Simulation summary

hydroxylated m-ZrO2(-111) slab with 4.5 bridge-bonded OH per nm² of surface, C atom (bonded to 2 H, C and S) of intact adsorbed BuSH, coverage 0.75 per nm²
functional: r2SCAN ΔSCF on r2SCAN+rVV10 geometries
remark: not checked against measurements; at best metastable, as a reacted form is lower; a bond of the surface opens
core-level C 1s binding-energy shift (relative to C bonded to 2 H, C and S in gaseous BuSH): -1.17 eV
initial-state part of the C 1s shift (relative to C bonded to 2 H, C and S in gaseous BuSH): 0.09 eV
final-state (screening) part of the C 1s shift (relative to C bonded to 2 H, C and S in gaseous BuSH): -1.26 eV

amorphous In-Ga-O with In:Ga = 2:1, O atom (bonded to 2 In and 2 Ga; to 2 In and 1 Ga without the defect; 2.57 Å from the defect) at an O vacancy holding one H (charge -1; as H on metal; the missing O was bonded to 2 In and 2 Ga; nearest metals In at 1.6 Å, In at 2.0 Å, Ga at 2.2 Å, Ga at 3.0 Å and Ga at 3.3 Å)
functional: HSE06 on r2SCAN geometries
remark: such values missed their lab check; a learned potential made the glass; it may ionize in a larger cell; metals trap two of the electrons, and in HSE06 such forms are almost never as stable as charge +1; includes a lasting rearrangement of the glass
quadrupole coupling C_Q of ¹⁷O: 2.89 MHz

rhombohedral AlF3, S incorporated on the F sublattice (S_F)
functional: DFT (r2SCAN)
distance from the S atom to its nearest neighbour, F (charge +3): 1.65 Å
displacement of the S atom from the lattice site (charge +3): 1.50 Å

the reaction Ir(EtCp)(chd)* → Ir(EtCp)* + chd* on Ir(100), chd: 1,3-cyclohexadiene
functional: harmonic transition-state theory on r2SCAN+rVV10//rev-vdW-DF2
remark: the same calculation in rev-vdW-DF2 missed its lab check on barriers; a much lower path may exist; DFT didn't follow the whole path
log10 of the backward rate constant in s⁻¹ (300 °C, per site at unit coverages): -49.7
log10 of the reaction probability per collision from the gas (300 °C): -10.5